MoVS3Se (Pmm2, #25), neutral S-on-Se antisite, 24 atoms/cell; r2SCAN+D3(BJ); average DOS within approximately ±0.4 eV of the Fermi level: 0.491 states/eV per atom
Ca2RuSi2 (C2/m, #12), Ga-on-Si substitution (3-fold site), 1 of 12 replaced; hybrid DFT (HSE06); average DOS within approximately ±0.4 eV of the Fermi level: 0.392 states/eV per atom
W4Rh5Zn (P4/mmm), Ag substituting for Rh (site 2 of 3), 20% Ag; hybrid DFT (HSE06); average DOS within approximately ±0.4 eV of the Fermi level: 0.431 states/eV per atom
Hf3ZrTiN5 (R3m, #160), As-on-N substitution (site 2 of 5), 1 of 20 replaced; DFT (PBEsol); average DOS within approximately ±0.4 eV of the Fermi level: 0.329 states/eV per atom
HfTaNi6 (P-6m2, #187), Pt-on-Ni substitution (site 1 of 2), 1 of 18 replaced; DFT (r2SCAN); average DOS within approximately ±0.4 eV of the Fermi level: 0.435 states/eV per atom
NbAu6Zn (P4/mmm); MS-B86bl; average DOS within approximately ±0.4 eV of the Fermi level: 0.790 states/eV per atom
Ti3Ni4 (R-3, #148), Hf-on-Ti substitution, 1 of 12 replaced; DFT (PBEsol); average DOS within approximately ±0.4 eV of the Fermi level: 0.850 states/eV per atom
Ti4SnTe8 (I-4m2), neutral Te-on-Ti antisite, 26-atom cell; hybrid DFT (HSE06); average DOS within approximately ±0.4 eV of the Fermi level: 0.206 states/eV per atom; spin polarization near EF: 20.34 %; total spin magnetic moment of the cell: 3.183 μ_B; largest local spin magnetic moment μ_spin: 0.949 μ_B
MgCu2-type BaPt2, Cu-on-Pt substitution, 1 of 16 replaced; hybrid DFT (HSE06); average DOS within approximately ±0.4 eV of the Fermi level: 0.352 states/eV per atom
WAl5 (P6322, #182), Sn-on-Al substitution (site 1 of 3), 1 of 30 replaced; DFT (PBEsol); average DOS within approximately ±0.4 eV of the Fermi level: 0.217 states/eV per atom
Hf2GaN (R3m, #160); r2SCAN+SOC; average DOS within approximately ±0.4 eV of the Fermi level: 0.322 states/eV per atom
Hf3Zr2S8Te2 (P-3m1, #164), neutral Zr-on-Hf antisite (site 2 of 2), 45 atoms/cell; rVV10; average DOS within approximately ±0.4 eV of the Fermi level: 0.275 states/eV per atom
Ni3PdCu8Si4 (Immm, #71); DFT (r2SCAN); average DOS within approximately ±0.4 eV of the Fermi level: 0.338 states/eV per atom; excess enthalpy over a mechanical mixture of I4/mmm NiCu2Si and I4/mmm PdCu2Si: 5.415 meV/atom
Ti2Al5 (P-1), neutral N interstitial, 28-atom cell; hybrid DFT (HSE06); average DOS within approximately ±0.4 eV of the Fermi level: 0.391 states/eV per atom
CaCoSb2 (P4/nmm, #129), Mn-on-Co substitution, 1 of 8 replaced; DFT (r2SCAN); average DOS within approximately ±0.4 eV of the Fermi level: 0.489 states/eV per atom; spin polarization near EF: -5.88 %; total spin magnetic moment of the cell: 13.73 μ_B; largest local spin magnetic moment μ_spin: 3.970 μ_B
Zn3Al2Sn3N8 (Pm), Ge substituting for Sn (site 1 of 3), 1 in 6; DFT (r2SCAN); average DOS within approximately ±0.4 eV of the Fermi level: 0.108 states/eV per atom